- gaseous MoOCl2⁻, anion of: dichlorooxomolybdenum: ωB97M-V//ωB97X-D3(BJ) multiplicity of the electronic ground state 2
- clean Si(001)-(2×1) surface, εxx = εyy = −3.0%, neutral Sn atom on Si's site, 2.22 nm² supercell: r2SCAN+rVV10 (remark: this method missed its lab check) E(layer 6) − E(layer 9) -0.03 eV
- the reactant complex of the gas-phase protolysis MoO2I2 + CH3OH → MoO2(CH3O)I + HI, singlet: ωB97X-D3(BJ) interatomic distance R(Mo-I) for the bond cleaved during the reaction 2.64 Å, Mayer bond order of the Mo–I bond broken in the reaction 1.00, interatomic distance R(H-O) for the bond cleaved during the reaction 0.97 Å, Mayer bond order of the H–O bond broken in the reaction 0.94, distance between the Mo and O atoms that become bonded in the reaction 2.40 Å, Mayer bond order of the Mo–O bond formed in the reaction 0.25
- gaseous TaF3Cl2, name: dichlorotrifluorotantalum: ωB97X-D3(BJ) minimum F-Ta-F angle 88 degrees, largest F–Ta–F bond angle 175 degrees
- low-density non-crystalline InGaZnO4 (mass density 4.75 g/cm³), O atom (of a hydroxyl; neighbours In at 2.13 Å (which has 5 O), In at 2.14 Å (6 O); H at 0.965 Å; 0.96 Å from the defect) at interstitial H (charge +1; as a hydroxyl; nearest metals In at 2.6 Å, In at 2.7 Å, Zn at 3.0 Å, Zn at 3.6 Å and Zn at 3.8 Å): HSE06 ΔSCF on r2SCAN geometries (remark: a learned potential made the glass; without the cell's charged background, about 0.2 eV higher per unit of positive charge) O 1s core-level binding energy shift relative to the O average in the defect-free film 2.07 eV
- bare Mo(110) slab, reaction MoO2Cl2 → MoO2Cl* + Cl* at a full inhibitor layer of trimethoxy(phenyl)silane (bound by SiPh(OMe)3 → SiC9H13O3* + ½ H2; 1.3 per nm²), less one molecule per cell,, 1.54 nm² slab cell, gas phase at 10 Pa: transition-state theory on optB88-vdW//r2SCAN+rVV10 (remark: not checked against measurements; an upper limit; with estimated vibrations) log10 of the probability of reaction per gas-surface collision at 400 °C 0.0
- free-standing defect-free H-phase WSe2 monolayer with one Ti adatom, at 6% biaxial tensile strain, at the preferred binding site: r2SCAN+rVV10 perpendicular distance from the mid-plane of the sheet 0.00 Å, Bader charge on the Ti atom 1.42 e, m_Hirshfeld(Ti) 0.16 Bohr magnetons, N↑ − N↓ 0 Bohr magnetons, nearest-neighbour Ti–Se distance 2.54 Å, nearest-neighbour Ti–W distance 2.61 Å
- one oxygen atom introduced into the amorphous W2C structure, multi-cell average, minimum-energy site: r2SCAN (remark: a learned potential made the glass) distance from O to the nearest host atom 2.08 Å, coordination number of O 4.7
- vapor-phase ligand metathesis of WOCl4 with SiH(CH3)3 giving WH(O)Cl3 and SiCl(CH3)3: ωB97M-V//ωB97X-D3(BJ) (remark: not checked against measurements) enthalpy of the singlet transition state relative to the separated reactants at 298 K 45.6 kJ/mol
- Si(001)-(2×1) with SB steps having rebonded edges and H passivation away from the reaction site, reaction SiHCl3(g) → SiHCl2* + Cl* (dissociative adsorption; SiHCl2 goes to the Ge atom and Cl to the Si atom) at two neighbouring rebonded atoms at a step's foot (bare Si and bare Ge), 4.73 nm² supercell: transition-state theory on rev-vdW-DF2//r2SCAN+rVV10 (remark: r2SCAN+rVV10 missed its lab check on barriers) log10 of the rate in s⁻¹ per unoccupied site for gas-phase reactant at 1 Torr crossing the barrier at 400 °C 3.7, log10 of the rate in s⁻¹ per unoccupied site for gas-phase reactant at 1 Torr crossing the barrier at 600 °C 3.2, log10 of the rate in s⁻¹ per unoccupied site for gas-phase reactant at 1 Torr crossing the barrier at 800 °C 3.0, log10 of the rate in s⁻¹ per unoccupied site for gas-phase reactant at 1 Torr crossing the barrier at 1000 °C 2.8, log10(k/s⁻¹) from the adsorbed state at 400 °C 10.2, log10(k/s⁻¹) from the adsorbed state at 600 °C 10.6
- SiH2OC(CH3)(CHC(CH3)(O))(a) fragmentation to acac(a) + SiH2(a) on (011)-oriented, Si-terminated RhSi (MnP type, axes chosen so that b < a < c), acac: acetylacetonate: r2SCAN+rVV10//rev-vdW-DF2 (remark: the same calculation in rev-vdW-DF2 missed its lab check) barrier height from the adsorbed reactant to the transition state 1.29 eV
- bare Ru(0001), reaction Ru(EtCp)(NC4H4) → C11H12NRu* + H* (by C-H scission; Ru(EtCp)(NC4H4) = (ethylcyclopentadienyl)(pyrrolyl)ruthenium) at a full inhibitor layer of aniline (bound by aniline → C6H6N* + ½ H2; 1.9 per nm²), 1.57 nm² cell, gas at 10 Pa: transition-state theory on r2SCAN+rVV10 (remark: not checked against measurements; a spectator ligand has slipped on or left its metal; assumes that the H is carried off; no path to this product was searched; the inhibitors move aside, over an unknown barrier; with estimated vibrations) base-10 logarithm of the per-site net rate in s⁻¹ at 150 °C, assuming no competing reactions 4.0, base-10 logarithm of the per-site net rate in s⁻¹ at 250 °C, assuming no competing reactions 4.2, base-10 logarithm of the per-site net rate in s⁻¹ at 350 °C, assuming no competing reactions 4.1